Calculated properties

With harmonic free energies on r²SCAN+rVV10//rev-vdW-DF2, we obtain for NH3 adsorbed on PtSi(011) with Si termination (axes b < a < c) (1.58 nm² cell) (remark: not checked against measurements; rough, and ignores reactions) a θ_eq(200 °C, 10 Pa NH3) of 0.6 per nm², a θ_eq(300 °C, 10 Pa NH3) of 0.6 per nm² and a θ_eq(400 °C, 10 Pa NH3) of 0.0 per nm². With RPBE, we obtain for Si-for-Ni substitution at the (110) twin interface in MnP-type NiSi (one antisite atom per 0.68 nm²) (remark: not checked against measurements) a segregation energy at the most stable site, relative to a substitutional site in bulk NiSi (negative = favorable segregation) of -0.41 eV. Calculations on a native carbon interstitial paired with a nitrogen interstitial in 4H-SiC (P63mc) (4H polytype, charge -1, C1 symmetry, local vibrational mode: the 2nd highest of 7, shared by the defect's N and C) with HSE06 at r²SCAN's lattice yield a harmonic vibrational frequency of 1278 cm-1. Calculations on a substitutional niobium atom in C (Fd-3m) (charge -1, 2 unpaired electrons) with GGA-PBEsol (remark: from a small supercell, whose images affect the defect strongly) yield a shortest Nb–C distance around Nb (×4) of 1.89 Å and a radial force constant k_r between Nb and each of its 4 nearest C neighbours of 29.9 eV/Å². Calculations on randomly placed C vacancies in TaC (Fm-3m) (2.9 per 100 lattice sites, or 6% of the C sites) with r²SCAN on PBEsol geometries yield a DOS at E_F of 0.29 states/(eV atom). With B2GP-PLYP-D3(BJ)//ωB97X-D3(BJ), we obtain for gaseous La(SH) (name: (sulfanyl)lanthanum) a S–T gap E_triplet − E_singlet (without ZPVE) of 0.13 eV. Calculations on monoclinic P21/c ZrO2 with 18.8% cation-site Tm doping and 4.69% of O sites vacant for charge compensation (stress-free, one quasi-random Zr26Tm6O61 cell) with r²SCAN+rVV10 (remark: the monoclinic phase is strongly distorted) yield an effective coordination number (ECN) of Tm of 6.4, a mean bond length of thulium atoms of 2.247 Å, an effective coordination number (ECN) of Zr of 6.4, a mean bond length of zirconium atoms of 2.133 Å, an effective coordination number (ECN) of O of 3.4 and a mean bond length of oxygen atoms of 2.152 Å. Calculations on the formation of Al(N(CH3)2)Cl* and N(CH3)2* from Al(N(CH3)2)2Cl* on the RuAl(100) slab terminated by Al atoms with r²SCAN+rVV10//rev-vdW-DF2 (remark: this method puts whole depositions too far uphill) yield a reaction energy relative to isolated adsorbed species, without coadsorbate interactions of 1.07 eV. Calculations on the elementary step NH3* + * → NH2* + H* on Co(0001) with optB88-vdW//rev-vdW-DF2 (remark: the same calculation in rev-vdW-DF2 missed its lab check) yield an E_a from the adsorbed reactant of 1.20 eV and a transition-state level on the energy profile, with the gas-phase reactant as zero of 0.29 eV. With LAK on r²SCAN geometries, we obtain for heavily Al-doped 4H-SiC (P6_3mc) with 2.78% substitution on the Si sublattice (1.3×10²¹ cm⁻³) (periodic array of neutral dopants, site beside 4 C (hexagonal), at the undoped r2SCAN lattice, site symmetry 3m, no spin-orbit coupling) (remark: not checked against measurements; another form is close in energy, and other methods may prefer it) an E_F depth below E_V (undoped host in the RBA, same hole density p) of 0.200 eV and an electronic density of states at E_F from the undoped band structure, held rigid with the same number of valence band holes of 1e+22 per eV per cm³. Calculations on a freestanding 0.71-nm-thick (100)-oriented thin film of CoSi2 (Fm-3m) (5 atomic layers, both faces Si-terminated, with 7.1 F atoms/nm² adsorbed in an ordered layer on the top face) with r²SCAN yield an electronic density of states D(E_F) per atom of the conducting material of 0.405 states/(eV atom). Calculations on polar orthorhombic (Pca21) HfO2 with Mg on 3.12% of the cation sites and compensating vacancies on 1.56% of the O sites ((111) film at +2% biaxial strain, one quasi-random Hf31MgO63 cell, uniform polarization reversal through the tetragonal structure) with r²SCAN+rVV10 (remark: the tetragonal structure is distorted) yield a cell volume per cation at the saddle point of 33.65 Å³ and a calculated bandgap energy (at the transition state) of 4.7 eV. Calculations on the reaction HfCp2Me2 → Hf(C5H5)2Me* + Me* (HfCp2Me2 = bis(cyclopentadienyl)dimethylhafnium) at a full inhibitor layer of bis(dimethylamino)dimethylsilane (bound by SiMe2(NMe2)2 → SiC4H12N* + C2H6N*; 1.3 per nm²), less one molecule per cell, on clean W(110) (1.48 nm² cell, gas at 10 Pa) with transition-state theory on r²SCAN+rVV10 (remark: not checked against measurements; with estimated vibrations) yield a lg(r_f / s⁻¹) per site, reverse reaction excluded, T = 250 °C of 4.1. With LDA, we obtain for SrTiO3 (perovskite, 8 f.u. cell, 4 Ca in place of Sr) (one quasi-random cell, (001) film at +3% biaxial strain, space group Pm, pseudocubic axes a ≤ b) (remark: the same calculation in PBEsol on the r2SCAN+rVV10 structure missed its lab check; for one orientation of the dopants) an optical relative permittivity parallel to a of 5.30, an ε_∞ along b of 5.52 and an ε_∞ (E ∥ c) of 5.85. Calculations on Li randomly substituted for Al in LiAl3 (Pm-3m) (5.8 per 100 lattice sites, or 8% of the Al sites, atoms at rest, averaged over directions) with LDA + Kubo-Greenwood on PBEsol geometries (remark: not checked against measurements) yield an electrical resistivity in the T → 0 limit of 16.0 μΩ cm and a ratio of residual resistivity ρ_0 to defect content of 2.8 μΩ cm per % of sites. Calculations on the gas-phase dissociative ionization e⁻ + BO(OH) → BO⁺ + OH + 2 e⁻ with B2GP-PLYP-D3(BJ)//ωB97X-D3(BJ) (remark: not checked against measurements) yield a thermodynamic energy threshold E_thr at 0 K of 19.14 eV. With HSE, we obtain for K on Ga's site in ZnInGaO4 (R3m) (with the pure elements as reservoirs) (remark: not checked against measurements) an E_form (E_F at midgap) of 6.78 eV, a q minimizing the formation energy E_f(q) at E_F = E_g/2 above the VBM of -2 e, an energy of formation for net charge 0 with the electron chemical potential at the VBM of 8.02 eV, an energy of formation for net charge -1 with the electron chemical potential at the VBM of 8.31 eV and an energy of formation for net charge -2 with the electron chemical potential at the VBM of 9.82 eV. With ωB97M-V/C-PCM//B3LYP-D4, we obtain for the aqueous cleavage of the Ge-Ge bond of Ge(SiH3)2(OH)-GeH3 (a cluster model of SiGe) by HF (3 further explicit waters, etchant at 1 mol/L, direct path with no adduct) (remark: this method missed its lab check; the change with temperature is unreliable; ωB97M-V's barriers for Ge and SiGe are far above those from measured etch rates) a log10 of the reaction rate per bond in 1/s from the Eyring equation at 80 °C with 1 M etchant of -9.9. Calculations on a single F atom adsorbed on the Se side of free-standing 2H Janus MoSSe monolayer with rev-vdW-DF2 (remark: not checked against measurements) yield a formation enthalpy of the neutral defect with respect to F2(g) of -0.73 eV. With rev-vdW-DF2, we obtain for atomic H adsorbed on Mo(110) precovered with 1.7 PhEt per nm² (1.75 nm² cell, PhEt: ethylbenzene) (remark: this method missed its lab check on clean surfaces; the search may have missed a lower arrangement of the layer) a formation energy with H2(g) as the reference state of -0.71 eV. With HSE06 on r²SCAN geometries, we obtain for Si:Bi (Fd-3m, 3.12 at.% substitutional, N_Bi = 1.5×10²¹ cm⁻³) (periodic array of neutral dopants, at the undoped r2SCAN lattice, no spin-orbit coupling) (remark: this method missed its lab check) a m*_opt (undoped host, rigid bands, same electron concentration) of 0.359 m₀ and a bare plasma frequency ω_p of the pristine host under rigid-band n-type doping to the same carrier density of 2.44 eV. With RPBE//rev-vdW-DF2, we obtain for the reaction Ru(Me-amd)2(CO)2* + H* → Ru(Me-amd)(CO)2* + HMe-amd* on Ru(0001) precovered with 10.1 H per nm² (1.59 nm² cell, HMe-amd: N,N'-dimethylacetamidine, Me-amd: N,N'-dimethylacetamidinate) (remark: the search may have missed a lower arrangement of the layer; the clean surface's value is doubtful; the barrier may be too low, as DFT didn't follow the whole path; DFT didn't follow the whole path; the clean surface's cell may differ in width) a change in transition-state energy from the clean surface, with both energies relative to the gas of 0.93 eV. With r²SCAN-D4//ωB97X-D3(BJ), we obtain for the gas-phase dissociative electron attachment e⁻ + ZrCpF3 → ZrF3⁻ + Cp (remark: not checked against measurements) a thermodynamic energy threshold E_thr at 0 K of 3.19 eV. With B2GP-PLYP-D3(BJ)//ωB97X-D3(BJ), we obtain for the gas-phase dissociative ionization e⁻ + AlS → Al⁺ + S + 2 e⁻ (remark: not checked against measurements) a thermodynamic energy threshold E_thr at 0 K of 10.02 eV.